Crystal, Case, Theory, Monoclinic angle [degrees], Volume per cation site [Å³]
"monoclinic HfO2 (P21/c) alloyed with Mg and W at 6.25% and 6.25% of the metal sites, respectively", "cell and ions relaxed to zero stress, single Hf28Mg2W2O64 SQS cell", r2SCAN+rVV10, 99.2, 33.91
monoclinic (P21/c) Hf0.5Zr0.5O2 with Sc on 9.38% of the cation sites and V on 9.38% of the cation sites, "stress-free, one quasi-random Hf13Zr13Sc3V3O64 cell", r2SCAN+rVV10, 98.6, 34.31